Simulation summary

rev-vdW-DF2 gives Al/Rh-terminated RhAl(110) with one Rh atom 4.3 Å below the surface replaced by B (remark: this method missed its lab check on pure metals) a substitution energy (B taken from gaseous BH3 minus 3/2 H2, Rh returned to solid Rh) of 3.40 eV.
rev-vdW-DF2 predicts that one magnesium atom incorporated on the titanium sublattice of C54-type TiSi2 at 4.7 Å below the silicon-terminated (111) face (lattice constants ordered a < b < c) (remark: this method missed its lab check on pure metals; the clean surface is partly reconstructed) has a substitution energy (Mg taken from solid Mg, Ti returned to solid Ti) of 2.77 eV.
RPBE on rescaled rev-vdW-DF2 geometries predicts that substitutional P at a site 3.8 Å below the Ir(100) surface (remark: the same calculation in rev-vdW-DF2 missed its lab check on pure metals; the real surface reconstructs, unlike this one) has a substitution energy (P taken from gaseous PH3 minus 3/2 H2, Ir returned to solid Ir) of 1.56 eV.
rev-vdW-DF2 predicts that a single Ta-for-Al substitution in the surface plane of NiAl(110) with mixed Al/Ni termination (remark: this method missed its lab check on pure metals) has a substitution energy (Ta taken from solid Ta, Al returned to solid Al) of 1.50 eV and a segregation energy (from the like site 4.2 Å deep, negative if this site is favored) of 0.16 eV.
rev-vdW-DF2 predicts that the TaSi2(10-12) slab with one Hf atom substituted at the Ta site 3.3 Å below its Si-terminated surface (remark: this method missed its lab check on pure metals) has a substitution energy (Hf taken from solid Hf, Ta returned to solid Ta) of -0.11 eV and a segregation energy (from the like site 4.2 Å deep, negative if this site is favored) of -0.07 eV.
BEEF-vdW on rescaled rev-vdW-DF2 geometries predicts that substitutional Ta at a site 3.6 Å below the Cu(100) surface (remark: the same calculation in rev-vdW-DF2 missed its lab check on pure metals) has a substitution energy (Ta taken from solid Ta, Cu returned to solid Cu) of 1.26 eV and a segregation energy (from the like site 5.4 Å deep, negative if this site is favored) of 0.09 eV.
RPBE on rescaled rev-vdW-DF2 geometries predicts that P in place of one Ru atom 2.1 Å below the Al/Ru-terminated RuAl(110) surface (remark: the same calculation in rev-vdW-DF2 missed its lab check on pure metals) has a substitution energy (P taken from gaseous PH3 minus 3/2 H2, Ru returned to solid Ru) of 0.46 eV and a segregation energy (from the like site 4.2 Å deep, negative if this site is favored) of -0.70 eV.
RPBE on rescaled rev-vdW-DF2 geometries predicts that Ni substituting for one Ru atom at a depth of 2.2 Å in Ru/Si-terminated RuSi(110) (CsCl structure) (remark: the same calculation in rev-vdW-DF2 missed its lab check on pure metals) has a substitution energy (Ni taken from ferromagnetic solid Ni, Ru returned to solid Ru) of 0.65 eV and a segregation energy (from the like site 4.2 Å deep, negative if this site is favored) of -0.36 eV.
RPBE on rescaled rev-vdW-DF2 geometries predicts that S in place of one Al atom 2.5 Å below the Al/Sc-terminated Al3Sc(111) surface (remark: the same calculation in rev-vdW-DF2 missed its lab check on pure metals) has a substitution energy (S taken from gaseous H2S minus H2, Al returned to solid Al) of 0.30 eV and a segregation energy (from the like site 4.9 Å deep, negative if this site is favored) of -0.35 eV.
RPBE on rescaled rev-vdW-DF2 geometries predicts that Ge in place of one Cu atom 1.0 Å below the Al-terminated θ-CuAl2(001) surface (Ge relaxes off the site) (remark: the same calculation in rev-vdW-DF2 missed its lab check on pure metals) has a substitution energy (Ge taken from solid Ge, Cu returned to solid Cu) of 0.48 eV and a segregation energy (from the like site 3.5 Å deep, negative if this site is favored) of -0.74 eV.
r2SCAN+rVV10 on rescaled rev-vdW-DF2 geometries predicts that Hf in place of one Si atom 5.1 Å below the Si-terminated PtSi(011) surface (axes b < a < c) (remark: the same calculation in rev-vdW-DF2 missed its lab check on pure metals) has a substitution energy (Hf taken from solid Hf, Si returned to solid Si) of 0.13 eV.
r2SCAN gives Cu substituting for Ta in amorphous Ta40W35Si25 (sample mean, one value per site) (remark: not checked against measurements; a learned potential made the glass; only 2 sites gave a value) a substitution energy (against bulk Cu and bulk Ta) of 1.08 eV.
r2SCAN+rVV10 on rescaled rev-vdW-DF2 geometries predicts that As in place of one Si atom 4.5 Å below the Si-terminated IrSi(011) surface (axes b < a < c) (remark: the same calculation in rev-vdW-DF2 missed its lab check on pure metals; a whole plane shifted sideways, so it may depend on the slab's size) has a substitution energy (As taken from gaseous AsH3 minus 3/2 H2, Si returned to solid Si) of 0.31 eV.
RPBE on rescaled rev-vdW-DF2 geometries gives O in place of one Ni atom 1.7 Å below the Ni/Si-terminated NiSi(111) surface (axes b < a < c, O relaxes off the site) (remark: the same calculation in rev-vdW-DF2 missed its lab check on pure metals; metastable, as the impurity lies lower away from the site) a substitution energy (O taken from gaseous H2O minus H2, Ni returned to ferromagnetic solid Ni) of 1.29 eV.
BEEF-vdW on rescaled rev-vdW-DF2 geometries gives a single Cu-for-Mo substitution 4.6 Å deep in the Mo/Si-terminated (110) slab of tetragonal MoSi2 (remark: the same calculation in rev-vdW-DF2 missed its lab check on pure metals) a substitution energy (Cu taken from solid Cu, Mo returned to solid Mo) of 3.23 eV.
RPBE on rescaled rev-vdW-DF2 geometries gives one Sn-for-Al substitution 5.4 Å deep in Al3Ti(110) with Al termination (remark: the same calculation in rev-vdW-DF2 missed its lab check on pure metals) a substitution energy (Sn taken from solid α-Sn, Al returned to solid Al) of 0.52 eV.
r2SCAN+rVV10 on rescaled rev-vdW-DF2 geometries gives As in place of one N atom 4.8 Å below the N-terminated ε-TaN(10-11) surface (remark: the same calculation in rev-vdW-DF2 missed its lab check on pure metals) a substitution energy (As taken from gaseous AsH3 minus 3/2 H2, N returned to gaseous NH3 minus 3/2 H2) of 4.83 eV.
BEEF-vdW on rescaled rev-vdW-DF2 geometries gives substitutional Cu on the Si site 0.6 Å below the Ni-terminated δ-Ni2Si(100) surface (unit cell with b < a < c) (remark: the same calculation in rev-vdW-DF2 missed its lab check on pure metals; the clean slab may be magnetic) a substitution energy (Cu taken from solid Cu, Si returned to solid Si) of 1.85 eV.
r2SCAN+rVV10 on rescaled rev-vdW-DF2 geometries predicts that the ZrSi2(021) slab with one B atom substituted at the Zr site 4.3 Å below its Si-terminated surface (axes c < a < b, B relaxes off the site) (remark: the same calculation in rev-vdW-DF2 missed its lab check on pure metals; metastable, as a structure with a displaced host atom lies lower) has a substitution energy (B taken from gaseous BH3 minus 3/2 H2, Zr returned to solid Zr) of 4.44 eV.
PBEsol on r2SCAN geometries predicts that Al substituting for W in amorphous WSi2 (sample mean, one value per site) (remark: not checked against measurements; a learned potential made the glass) has a substitution energy (against bulk Al and bulk W) of 1.00 eV.
RPBE on rescaled rev-vdW-DF2 geometries predicts that Ga in place of one Ni atom in the top plane of the ferromagnetic Ni(111) surface (remark: the same calculation in rev-vdW-DF2 missed its lab check on pure metals) has a substitution energy (Ga taken from gaseous GaH3 minus 3/2 H2, Ni returned to ferromagnetic solid Ni) of -2.57 eV and a segregation energy (from the like site 4.0 Å deep, negative if this site is favored) of -0.53 eV.
RPBE on rescaled rev-vdW-DF2 geometries gives Cu in place of one Mo atom 3.0 Å below the Mo(100) surface (remark: the same calculation in rev-vdW-DF2 missed its lab check on pure metals) a substitution energy (Cu taken from solid Cu, Mo returned to solid Mo) of 1.04 eV and a segregation energy (from the like site 4.6 Å deep, negative if this site is favored) of -0.23 eV.
RPBE on rescaled rev-vdW-DF2 geometries predicts that Al/Co-terminated CoAl(110) with one Co atom 2.1 Å below the surface replaced by Ge (remark: the same calculation in rev-vdW-DF2 missed its lab check on pure metals; metastable, as a structure with a displaced host atom lies over 1 eV lower) has a substitution energy (Ge taken from solid Ge, Co returned to ferromagnetic solid Co) of 1.70 eV and a segregation energy (from the like site 4.1 Å deep, negative if this site is favored) of -0.92 eV.
RPBE on rescaled rev-vdW-DF2 geometries gives C in place of one W atom 3.1 Å below the Si-terminated tetragonal WSi2(112) surface (C relaxes off the site) (remark: the same calculation in rev-vdW-DF2 missed its lab check on pure metals; a host atom moved far off its site; metastable, as a structure with a displaced host atom lies lower) a substitution energy (C taken from gaseous CH4 minus 2 H2, W returned to solid W) of 5.71 eV.
RPBE on rescaled rev-vdW-DF2 geometries predicts that substitutional Ge at a site 1.9 Å below the Pd(100) surface (remark: the same calculation in rev-vdW-DF2 missed its lab check on pure metals) has a substitution energy (Ge taken from solid Ge, Pd returned to solid Pd) of -1.69 eV and a segregation energy (from the like site 3.9 Å deep, negative if this site is favored) of -0.05 eV.
RPBE on rescaled rev-vdW-DF2 geometries gives substitutional Br at a site 4.0 Å below the Rh(110) surface (remark: the same calculation in rev-vdW-DF2 missed its lab check on pure metals) a substitution energy (Br taken from gaseous HBr minus ½ H2, Rh returned to solid Rh) of 3.49 eV and a segregation energy (from the like site 5.2 Å deep, negative if this site is favored) of -0.05 eV.
rev-vdW-DF2 predicts that Sn in place of one Ru atom 4.2 Å below the Ru(0001) surface (remark: this method missed its lab check on pure metals) has a substitution energy (Sn taken from solid α-Sn, Ru returned to solid Ru) of 0.81 eV.
rev-vdW-DF2 gives the NbSi2(10-12) slab with one Ta atom substituted at the Nb site 3.3 Å below its Si-terminated surface (remark: this method missed its lab check on pure metals) a substitution energy (Ta taken from solid Ta, Nb returned to solid Nb) of 0.21 eV and a segregation energy (from the like site 4.1 Å deep, negative if this site is favored) of -0.01 eV.
rev-vdW-DF2 predicts that Si/Ti-terminated Ti5Si3(0001) with one Ti atom 5.1 Å below the surface replaced by I (I shifts off the site during geometry optimization) (remark: this method missed its lab check on pure metals; a whole plane shifted sideways, so it may depend on the slab's size) has a substitution energy (I taken from gaseous HI minus ½ H2, Ti returned to solid Ti) of 3.28 eV.
r2SCAN predicts that Cu on W's site in amorphous Ru46W28N26 (mean over sites) (remark: not checked against measurements; a learned potential made the glass; only 2 sites gave a value) has a substitution energy (against bulk Cu and bulk W) of 1.35 eV.
rev-vdW-DF2 predicts that Br in place of one Co atom in the top plane of the ferromagnetic Co(0001) surface (Br shifts off the site during geometry optimization) (remark: this method missed its lab check on pure metals) has a substitution energy (Br taken from gaseous HBr minus ½ H2, Co returned to ferromagnetic solid Co) of -0.71 eV and a segregation energy (from the like site 4.0 Å deep, negative if this site is favored) of -3.80 eV.
r2SCAN predicts that K substituting for Ta in amorphous Ta4N5 (sample mean, one value per site) (remark: not checked against measurements; a learned potential made the glass) has a substitution energy (against bulk K and bulk Ta) of 2.15 eV.